{"compound": "Mg2Zn2S3Se", "space_group": "Pmm2", "method": "r2SCAN meta-GGA", "mean separation ⟨d⟩ between magnesium and its 4 closest neighbors [angstrom]": 2.462}
{"compound": "MgZnGeSiN4", "space_group": "P1", "method": "r2SCAN meta-GGA", "mean separation ⟨d⟩ between magnesium and its 4 closest neighbors [angstrom]": 2.075}